First-principles data

Compound  Space group  System  Functional  Remark  Result
La-V co-doped m-HfO$_2$ (P21/c), 9.38 cat% La and 9.38 cat% V  -  zero external stress, random alloy modelled by one Hf$_{26}$La$_3$V$_3$O$_{64}$ SQS  HSE06  not checked against measurements  theoretical band gap (counting any defect levels) 3.7 eV
clean (110) surface of molybdenum  -  C atom (bonded to 3 C, and to Mo of the surface) of intact adsorbed Ru(EtCp)2, areal coverage of 0.89 per square nanometer  RPBE ΔSCF on r²SCAN+rVV10 geometries  its lab check passed, but had no case like this; partly dissociated, with a bond stretched by over 18%  core-level C 1s binding energy (from the Fermi level, calibrated to one measured line) 284.55 eV
gaseous ZnMe(OiPr)  -  name: isopropoxo(methyl)zinc  binary-encounter-Bethe (BEB) theory on G0W0 levels//ωB97X-D3(BJ)  this method missed its lab check  peak total electron-impact ionization cross section 16.5 Å²
CH$_3$NHCH$_2$CH$_2$N(CH$_3$)CH$_3$ on Al-terminated NiAl(100)  -  -  RPBE//rev-vdW-DF2  the same calculation in rev-vdW-DF2 missed its lab check  adsorption energy (negative if bound) -0.62 eV; formation energy (against CH4(g), NH3(g) and H2(g)) 5.45 eV
amorphous In-Zn oxide (In:Zn = 2:1)  -  In atom (bonded to 6 O; to 5 O without the defect; 2.54 Å from the defect) at two interstitial H from a split H2 (charge 0; as one H on metal and a hydroxyl; the metals nearest to either H are Zn at 1.6 Å, Zn at 2.4 Å, In at 2.5 Å, Zn at 2.6 Å and In at 2.7 Å)  r²SCAN  such values missed their lab check, which had only other elements; a learned potential made the glass; the sign means little, as η is near 1  quadrupole coupling C_Q of ¹¹⁵In 112 MHz; field-gradient asymmetry η 0.90
SiO$_2$ on 4H-SiC(0001) and (000-1)  -  C atom (bonded to 1 C at 1.69 Å and 3 Si at 1.91 to 1.96 Å; bonded to the added C; 6.4 Å into the 4H-SiC from the interface at the Si face (0001) of 4H-SiC) at C on Si's site (charge 0; 5.8 Å into the 4H-SiC from the interface at the Si face (0001) of 4H-SiC) in a stack  PBEsol ΔSCF on HSE06 geometries  atoms' shifts narrowly missed their lab check; one small model of the interface  core-level C 1s binding-energy shift (relative to the same atom without the defect) 0.61 eV; initial-state part of the C 1s shift (relative to the same atom without the defect) 0.74 eV; final-state (screening) part of the C 1s shift (relative to the same atom without the defect) -0.13 eV
luzonite-type Ga$_3$AlAs$_4$  -  $\mathrm{Ba_{Ga}}$ center, ordered alloy  DD-RSH-CAM  this method missed its lab check on levels  zero phonon line (electron capture at charge 0) 1.15 eV; relaxation energy (electron capture at charge 0) 0.29 eV; mean phonon energy (electron capture at charge 0) 16 meV; classical barrier to nonradiative capture (electron capture at charge 0) 0.65 eV; emission peak if radiative (electron capture at charge 0) 0.86 eV; emission width at 300 K (electron capture at charge 0) 0.29 eV
hydroxylated ($\bar{1}$11) surface of monoclinic ZrO$_2$ with 4.5 bridging OH groups per nm²  -  band of the bend of OH bonded to Hf and two Zr (the higher in wavenumber of 2 such; one mode per cell) at the reacting site before the step O-H* + O-HfCl3* → (O)2HfCl2* + HCl (earlier: HfCl4 binds at O-H and loses Cl as HCl), computational cell 1.3 nm² in area  rev-vdW-DF2  not checked against measurements  infrared intensity (per cell, field normal to the surface) 36 km/mol
Mg-doped InAlP$_2$ (P-4m2, 1.4×10²¹ cm⁻³, 12.5% of Al sites substituted)  -  ordered alloy, neutral dopants in a periodic supercell, undoped r2SCAN lattice parameters, without SOC  r²SCAN  the same calculation in HSE06 missed its lab check  optical effective mass of the holes 0.727 m_e; unscreened plasma energy 1.61 eV
a single Bi adatom on bare WC(0001), ending in W  -  -  rev-vdW-DF2  the same calculation in r2SCAN+rVV10 missed its lab check on barriers  hopping diffusion barrier in the easiest direction 0.417 eV
strontium-doped tetragonal Hf$_{0.25}$Zr$_{0.75}$O$_2$ (space group P42/nmc) with Sr on 6.25% of its cation sites and compensating vacancies on 3.12% of its O sites  -  zero external stress, random alloy modelled by one Zr$_{23}$Hf$_7$Sr$_2$O$_{62}$ SQS  LDA  the same calculation in r2SCAN+rVV10 missed its lab check; the tetragonal cell is distorted, and is tetragonal only on average; nearer to cubic than to tetragonal  mean static permittivity (at fixed strain) 34.9; lowest principal static permittivity (at fixed strain) 28.1; middle principal static permittivity (at fixed strain) 29.0; highest principal static permittivity (at fixed strain) 47.5
cleavage of the Ge–O bond by HCl in water for the GeH(SiH$_3$)$_2$-OH cluster model of SiGe  -  3 more waters included explicitly, 1 mol dm⁻³ etchant with its components already associated, proceeds associatively  ωB97M-V/C-PCM//B3LYP-D4  this method missed its lab check; the change with temperature is unreliable  log10 of the Eyring rate per bond in s⁻¹ (80 °C, 1 mol/L of preassociated etchant) 9.1
MoSi$_2$ (moly disilicide)  I4/mmm, tetragonal  freestanding 2.94 nm (110) film, 13 layers of atoms, upper face decorated with ordered oxygen adatoms (5.6 nm⁻²), J ∥ [1$\bar{1}$$\bar{1}$], T = 300 K  r²SCAN  not checked against measurements  ballistic conductance per width 7.43 G₀/nm; ballistic conductance per cross-sectional area 0.195 ×10¹⁵ S/m²; ratio to the bulk's ballistic conductance per area 1.45; ratio to the bulk's conductivity (at the same constant relaxation time) 0.965; ratio to the clean film's ballistic conductance (along the same crystal direction) 0.920
Ni3Si  Pm-3m  Mg migration by the vacancy mechanism, on Ni's site, paired with a vacancy of Ni, rich limits set by the pure elements or spontaneous vacancies, ignoring other compounds  optB86b-vdW on r²SCAN geometries  the same calculation in r2SCAN missed its lab check; an upper bound; diffusion in real samples may be far faster  activation energy of diffusion with equilibrium vacancies (Ni-rich) 2.42 eV; activation energy of diffusion with equilibrium vacancies (Si-rich) 1.82 eV
(110) surface of CuCl  -  reaction Cu* + Cl* + HI(g) → Cu vacancy + CuI(g) + HCl(g) at a top Cu atom (originally bonded to 3 Cl), periodic surface cell, 1.60 nm² in area  r²SCAN+rVV10  this method missed its lab check on which materials etch; the whole slab distorted, so it may not be the real surface  overall reaction energy per atom removed 2.59 eV
a-In-Zn-O (cation ratio In:Zn = 1:5)  -  O atom (bonded to 4 Zn; 3.90 Å from the defect) at interstitial H (charge +1; as a hydroxyl; nearest metals Zn at 2.3 Å, Zn at 2.4 Å, Zn at 2.5 Å, Zn at 2.5 Å and Zn at 2.8 Å)  r²SCAN  such values missed their lab check; a learned potential made the glass  quadrupole coupling C_Q of ¹⁷O -2.16 MHz; field-gradient asymmetry η 0.80
non-defective Si–O bond near the interface of amorphous SiO$_2$ on the β-Ga$_2$O$_3$($\bar{2}$01) surface  -  1.7 Å into the amorphous SiO2 from interface 1, total charge 0, reaction: Si-O + a free H atom → Si• + H-O  HSE06  one path at one site in one model; the bonds that change differ from those named; an end point may not be fully relaxed; a higher saddle may be missing; more than one step, with one saddle converged; not checked against measurements  energy of the transition state relative to the neutral site alone and a free H atom 1.18 eV
gaseous Ir(SiH2Cl)Cl4  -  -  ωB97M-V//ωB97X-D3(BJ)  the singlet is spin-contaminated, so the true gap may be twice this; a species has a lower, rearranged form; strong spin-orbit coupling is left out  energy of the singlet relative to the triplet 22.8 kJ/mol
amorphous Si$_3$N$_4$ at surface coverages of 4.3 nm⁻² for NH$_2$ and 4.3 nm⁻² for NH  -  band of the antisymmetric N-C stretch of CH3 bonded to N (mixed with the rock of CH3 bonded to N; the lower in wavenumber of 2 such; one mode per cell) at the reacting site after the step N-H* + Hf(NMe2)4 → N-Hf(NMe2)3* + HNMe2, computational cell 1.2 nm² in area  PBEsol  not checked against measurements; one small patch, and a learned potential made the glass; the product may have lower forms; rough, from few k-points  infrared intensity (per cell, summed over both in-plane directions) 49 km/mol
SiH3SiHSiH3 adsorbed on Si-terminated NbSi2(10-12) precovered with 3.9 N(CH3)2 per nm²  -  1.53 nm² cell  rev-vdW-DF2  the surface itself rearranges; the layer rearranges into a higher form than its reference, and a lower one may exist; an adsorbed state may be short-lived  shortest bond from adsorbate Si to surface Si 2.31 Å; shortest bond from adsorbate Si to surface Nb 2.64 Å; shortest bond from adsorbate H to surface Nb 1.87 Å; longest Si-H bond length within the adsorbate 1.75 Å; longest Si-Si bond length within the adsorbate 2.58 Å
a-In-Zn-O (cation ratio In:Zn = 1:2)  -  O atom (bonded to 2 In and 2 Zn; to 3 In and 2 Zn without the defect; 3.39 Å from the defect) at an O vacancy with two H 4.1 and 4.2 Å away (charge 0; as two H on metals; the missing O was bonded to 4 In; the metals nearest to the vacant site are In at 2.3 Å, In at 2.6 Å, In at 2.6 Å, In at 2.8 Å and Zn at 3.0 Å)  r²SCAN  not checked against measurements; a learned potential made the glass; with the core hole its sign may differ  initial-state O 1s binding-energy shift (relative to its element's mean in the defect-free film) -0.07 eV; initial-state O 1s binding-energy shift (relative to the same atom without the defect) -0.33 eV
theta-aluminum(III) oxide  -  $\mathrm{Hf_{Al}}$–$\mathrm{Mg_{Al}}$ complex, charge -1, spin 1/2, on the Al site with 6 O at a mean 1.93 Å and the Al site with 6 O at a mean 1.93 Å, about C1 symmetry, nucleus: Al with 4 O at 1.75 to 1.80 Å, 3.01 Å from the atom with the most spin  r²SCAN on HSE06 geometries  the isotropic part lacks core polarization  isotropic ²⁷Al hyperfine coupling a 18.3 MHz; axial ²⁷Al hyperfine coupling b (A∥ = a + 2b) 5.98 MHz
2H-tungsten(IV) sulfide  P6$_3$/mmc, hexagonal  $\mathrm{Mo_{W}}$–$\mathrm{V_{S}}$ complex, 2H polytype, at the measured lattice, charge 0, atom: S with 2 W at 2.36 Å and 1 Mo at 2.37 Å, 2.4 Å from the defect  r²SCAN ΔSCF  such values missed their lab check, which had only other elements  core-level S 2p binding-energy shift (relative to the perfect crystal) -0.13 eV; initial-state part of the S 2p shift (relative to the perfect crystal) -0.12 eV; final-state (screening) part of the S 2p shift (relative to the perfect crystal) -0.01 eV
GaN  P63mc  interstitial Be at the threading screw (c-type) dislocation, Burgers vector [0001], line along [0001], lowest core structure found, one defect per 10.4 Å of line  HSE06 on r²SCAN geometries  the same calculation in r2SCAN missed its lab check in Si  binding energy to the dislocation (positive if they attract, Fermi level at mid-gap, charge 0 at the core and +2 in the bulk) 2.67 eV; binding energy to the dislocation (positive if they attract, charge +2) 2.44 eV
tetragonal SrTiO3  I4/mcm  Pt on Ti's site, charge -1, spin 1/2, about C1 symmetry, nucleus: Ti with 6 O at 1.81 to 2.06 Å, 3.94 Å from the atom with the most spin  DD-PBE0 on HSE06 geometries  not checked against measurements; some of the distortion may be the host's own  quadrupole coupling eQVzz/h of ⁴⁷Ti -32.7 MHz
amorphous Ga-Zn oxide (Ga:Zn = 1:1)  -  Zn atom (bonded to 5 O; to 4 O without the defect; 2.72 Å from the defect) at interstitial H (charge -1; as a hydroxyl; nearest metals Zn at 2.4 Å, Ga at 2.5 Å, Ga at 2.6 Å, Zn at 2.7 Å and Ga at 3.0 Å)  r²SCAN  such values missed their lab check; a learned potential made the glass; metals trap two of the electrons; includes a lasting rearrangement of the glass; the sign means little, as η is near 1  quadrupole coupling C_Q of ⁶⁷Zn -7.4 MHz; field-gradient asymmetry η 0.95
MgO (magnesium monoxide)  -  $\mathrm{Cd_{Mg}}$ center, zero net charge  HSE06 (partly with r²SCAN force constants) + T-matrix  not checked against measurements  lowest resonant phonon-scattering frequency (sharp or broad, from the scattering phase shifts) 4.4 THz
reaction Ir(MeCp)(cod)* → Ir(cyclo[CCH2CH2CHCHCH2CH2CH])(MeCp)* + H* on Ir(111) precovered with 5.6 CO per nm²  -  1.61 nm² cell, cod: 1,5-cyclooctadiene  harmonic transition-state theory on RPBE//rev-vdW-DF2  may be too fast, as any rise to the separated fragments isn't counted; the reactant is unbound in this method, so this means little  log10 of the forward rate constant in s⁻¹ (200 °C) -0.7; log10 of the forward rate constant in s⁻¹ (300 °C) 1.7; log10 of the forward rate constant in s⁻¹ (400 °C) 3.5
N absorbed interstitially just beneath the RuAl(110) surface with Al/Ru termination  -  weakest-bound N at 5.3 atoms/nm² (4/cell), most stable subsurface site at depth ≤ 2.15 Å, others still adsorbed  r²SCAN+rVV10 on rescaled rev-vdW-DF2 geometries  the same calculation in rev-vdW-DF2 missed its lab check on pure metals; the slab may have a lower magnetic state  energy relative to N on the surface 0.92 eV
NH$_3$ on Ru(10$\bar{1}$5) at an initial Cp coverage of 1.8 nm⁻²  -  slab area 1.69 × 10⁻¹⁴ cm² per cell  optB88-vdW//rev-vdW-DF2  the same calculation in rev-vdW-DF2 missed its lab check on clean surfaces  adsorption energy (negative if bound) -1.06 eV
transition state of the gas-phase protolysis SiH(N(CH3)2)(NH2)2 + NH3 → Si(N(CH3)2)(NH2)3 + H2  -  on the singlet potential energy surface  ωB97X-D3(BJ)  -  H-H distance (forming bond) 1.17 Å; H-H Mayer bond order (forming bond) 0.42
In$_2$O$_3$ in the amorphous phase  -  In atom (neighbours O at 2.04, 2.14, 2.18, 2.21 and 2.45 Å; H at 1.87 Å; nearest metal In at 3.27 Å; 1.87 Å from the defect) at an O vacancy holding one H (charge -1; as H on metal; the missing O was bonded to 3 In; nearest metals In at 1.7 Å, In at 1.9 Å, In at 2.2 Å, In at 3.3 Å and In at 3.7 Å)  HSE06 on r²SCAN geometries  such values missed their lab check, which had only other elements; a learned potential made the glass; the structure isn't a minimum in HSE06; it may ionize in a larger cell; metals trap two of the electrons, and in HSE06 such forms are almost never as stable as charge +1  quadrupole coupling C_Q of ¹¹⁵In 314 MHz; field-gradient asymmetry η 0.73